We ran harmonic transition-state theory on optB88-vdW//rev-vdW-DF2 on the reaction MoCp(NO)* → Mo(Cp)* + NO* on Mo(321) (remark: the same calculation in rev-vdW-DF2 missed its lab check on barriers; a lower path, on which other bonds change too, may exist) and found that its log10(k$_{f}$/s⁻¹) at 200 °C is 6.8, its log10(k$_{f}$/s⁻¹) at 300 °C is 8.1, its log10(k$_{f}$/s⁻¹) at 400 °C is 9.0 and its log10 of the backward rate constant in site⁻¹ s⁻¹ at 300 °C and unit coverages is 8.9.
We ran harmonic transition-state theory on RPBE//rev-vdW-DF2 on the reaction Cu(hfac)2* → Cu(hfac)* + hfac* on Cu(111) (hfac: hexafluoroacetylacetonate) (remark: the reactant is unbound in this method, so this means little) and found that its log10(k$_{f}$/s⁻¹) at 200 °C is 12.2, its log10(k$_{f}$/s⁻¹) at 300 °C is 12.2 and its log10(k$_{f}$/s⁻¹) at 400 °C is 12.3.
When CHNH* dissociation to HCN* + H* on the NiAl(110) surface exposing both Al and Ni is calculated with harmonic transition-state theory on optB88-vdW//rev-vdW-DF2 (remark: the same calculation in rev-vdW-DF2 missed its lab check on barriers), the log10(k$_{f}$/s⁻¹) at 200 °C is 0.0, the log10(k$_{f}$/s⁻¹) at 300 °C is 2.4, the log10(k$_{f}$/s⁻¹) at 400 °C is 4.1 and the log10 of the backward rate constant in site⁻¹ s⁻¹ at 300 °C and unit coverages is 2.6.
When the conversion of adsorbed CCHCHCHCCHC and adsorbed oxygen into adsorbed CCHCCHCHCC and adsorbed OH on Ru(10-11) is calculated with harmonic transition-state theory on RPBE//rev-vdW-DF2, the log10 of the forward rate coefficient in s⁻¹ per surface site at 200 °C, for unit coverages of the reactants is -5.1, the log10 of the forward rate coefficient in s⁻¹ per surface site at 300 °C, for unit coverages of the reactants is -1.9, the log10 of the forward rate coefficient in s⁻¹ per surface site at 400 °C, for unit coverages of the reactants is 0.3 and the log10 of the backward rate constant in site⁻¹ s⁻¹ at 300 °C and unit coverages is 3.9.
When the reaction CH3C(CH3)O* → CH3CCH3* + O* on W(110) is calculated with harmonic transition-state theory on RPBE//rev-vdW-DF2, the log10(k$_{f}$/s⁻¹) at 200 °C is 11.6, the log10(k$_{f}$/s⁻¹) at 300 °C is 11.9, the log10(k$_{f}$/s⁻¹) at 400 °C is 12.1, the log10 of the backward rate constant in site⁻¹ s⁻¹ at 300 °C and unit coverages is 1.8 and the log10 of the reactive uptake coefficient per gas-surface collision at T = 300 °C is -0.4.
We ran harmonic transition-state theory on RPBE//rev-vdW-DF2 on the reaction B2* → 2 B* on Si-terminated tetragonal WSi2(112) (remark: the surface itself rearranges; the barrier may be too low, as DFT didn't follow the whole path) and found that its log10(k$_{f}$/s⁻¹) at 200 °C is -4.6, its log10(k$_{f}$/s⁻¹) at 300 °C is -1.5 and its log10(k$_{f}$/s⁻¹) at 400 °C is 0.7.
When decomposition of adsorbed SiH(CH$_{3}$)$_{3}$ to adsorbed SiH(CH$_{3}$)$_{2}$ and adsorbed CH$_{3}$ on the Co(0001) surface is calculated with harmonic transition-state theory on optB88-vdW//rev-vdW-DF2 (remark: the same calculation in rev-vdW-DF2 missed its lab check on barriers; it probably has a faster way to split), the log10(k$_{f}$/s⁻¹) at 200 °C is -3.9, the log10(k$_{f}$/s⁻¹) at 300 °C is -1.3, the log10(k$_{f}$/s⁻¹) at 400 °C is 0.5, the log10 of the backward rate constant in site⁻¹ s⁻¹ at 300 °C and unit coverages is -7.4 and the log10 of the reactive uptake coefficient per gas-surface collision at T = 300 °C is -12.1.
We ran harmonic transition-state theory on rev-vdW-DF2 on the reaction SiN(C(CH3)(NCH(CH3)2))(CH(CH3)2)* → iPr-amd* + Si* on Si-terminated CoSi2(111) (iPr-amd: N,N'-diisopropylacetamidinate) (remark: this method missed its lab check on barriers; a much lower path may exist) and found that its log10(k$_{f}$/s⁻¹) at 200 °C is -2.5, its log10(k$_{f}$/s⁻¹) at 300 °C is 0.2, its log10(k$_{f}$/s⁻¹) at 400 °C is 2.1 and its log10 of the backward rate constant in site⁻¹ s⁻¹ at 300 °C and unit coverages is 4.7.
We ran harmonic transition-state theory on r²SCAN+rVV10//rev-vdW-DF2 on the surface reaction CH$_{3}$C(CH$_{3}$)N(a) → CH$_{3}$C(CH$_{2}$)N(a) + H(a) on the N termination of ε-TaN(10-11) (remark: the same calculation in rev-vdW-DF2 missed its lab check on barriers) and found that its log10(k$_{f}$/s⁻¹) at 200 °C is 7.0, its log10(k$_{f}$/s⁻¹) at 300 °C is 8.0, its log10(k$_{f}$/s⁻¹) at 400 °C is 8.7 and its log10 of the backward rate constant in site⁻¹ s⁻¹ at 300 °C and unit coverages is -3.8.
When the H-transfer step from adsorbed CH$_{3}$CH$_{2}$CH$_{2}$CH$_{3}$ to the Ir(211) surface, CH$_{3}$CH$_{2}$CH$_{2}$CH$_{3}$* → CH$_{3}$CH$_{2}$CH$_{2}$CH$_{2}$* + H* is calculated with harmonic transition-state theory on rev-vdW-DF2 (remark: this method missed its lab check on barriers), the log10(k$_{f}$/s⁻¹) at 200 °C is 9.5, the log10(k$_{f}$/s⁻¹) at 300 °C is 10.0, the log10(k$_{f}$/s⁻¹) at 400 °C is 10.3, the log10 of the backward rate constant in site⁻¹ s⁻¹ at 300 °C and unit coverages is 4.4 and the log10 of the reactive uptake coefficient per gas-surface collision at T = 300 °C is -0.1.
We ran harmonic transition-state theory on rev-vdW-DF2 on the F-transfer step from adsorbed SiHF to the Rh(111) surface, SiHF* → SiH* + F* (remark: this method missed its lab check on barriers) and found that its log10(k$_{f}$/s⁻¹) at 200 °C is 0.6, its log10(k$_{f}$/s⁻¹) at 300 °C is 2.7, its log10(k$_{f}$/s⁻¹) at 400 °C is 4.2 and its log10 of the backward rate constant in site⁻¹ s⁻¹ at 300 °C and unit coverages is 11.5.
When the reaction Hdmap* → dmap* + H* on Al-terminated θ-CuAl2(001) (Hdmap: 1-dimethylamino-2-propanol, dmap: 1-dimethylamino-2-propoxide) is calculated with harmonic transition-state theory on rev-vdW-DF2 (remark: this method missed its lab check on barriers), the log10(k$_{f}$/s⁻¹) at 200 °C is 12.0, the log10(k$_{f}$/s⁻¹) at 300 °C is 12.1, the log10(k$_{f}$/s⁻¹) at 400 °C is 12.3, the log10 of the backward rate constant in site⁻¹ s⁻¹ at 300 °C and unit coverages is -0.1 and the log10 of the reactive uptake coefficient per gas-surface collision at T = 300 °C is 0.0.
We ran harmonic transition-state theory on rev-vdW-DF2 on the decomposition CH$_{3}$OH* → CH$_{3}$O* + H* over MnP-structured RhSi (011), Si termination, axes b < a < c (remark: this method missed its lab check on barriers) and found that its log10(k$_{f}$/s⁻¹) at 200 °C is 11.3, its log10(k$_{f}$/s⁻¹) at 300 °C is 11.5, its log10(k$_{f}$/s⁻¹) at 400 °C is 11.7, its log10 of the backward rate constant in site⁻¹ s⁻¹ at 300 °C and unit coverages is 4.1 and its log10 of the reactive uptake coefficient per gas-surface collision at T = 300 °C is 0.0.
When the reaction Ta(C2H4)Br4* → TaBr4* + C2H4* on Al-terminated Al3Ta(110) is calculated with harmonic transition-state theory on r²SCAN+rVV10//rev-vdW-DF2 (remark: the same calculation in rev-vdW-DF2 missed its lab check on barriers), the log10(k$_{f}$/s⁻¹) at 200 °C is 6.8, the log10(k$_{f}$/s⁻¹) at 300 °C is 8.0, the log10(k$_{f}$/s⁻¹) at 400 °C is 8.8 and the log10 of the backward rate constant in site⁻¹ s⁻¹ at 300 °C and unit coverages is 3.6.
We ran harmonic transition-state theory on r²SCAN+rVV10//rev-vdW-DF2 on MoOCl$_{4}$* → MoOCl$_{3}$* + Cl* on Mo-precovered, Si-terminated tetragonal MoSi$_{2}$(112) (19.4 Mo/nm²) (periodic surface cell of 1.24 square nanometres) (remark: the same calculation in rev-vdW-DF2 missed its lab check on clean surfaces' barriers; the surface itself rearranges; the layer rearranges into a lower form than its reference; an adsorbed state may be short-lived; it may split as it lands; the saddle has no imaginary mode on a rigid slab; an earlier saddle may be higher; may be too fast, as any rise to the separated fragments isn't counted) and found that its log10(k$_{f}$/s⁻¹) at 200 °C is 12.2, its log10(k$_{f}$/s⁻¹) at 300 °C is 12.3 and its log10(k$_{f}$/s⁻¹) at 400 °C is 12.3.
When the reaction SiHN(CH3)2* → N(CH3)2* + SiH* on Si-terminated C49-TiSi2(021) (axes a < c < b) is calculated with harmonic transition-state theory on r²SCAN+rVV10//rev-vdW-DF2 (remark: the same calculation in rev-vdW-DF2 missed its lab check on barriers), the log10(k$_{f}$/s⁻¹) at 200 °C is 11.0, the log10(k$_{f}$/s⁻¹) at 300 °C is 11.5, the log10(k$_{f}$/s⁻¹) at 400 °C is 11.8 and the log10 of the backward rate constant in site⁻¹ s⁻¹ at 300 °C and unit coverages is 7.2.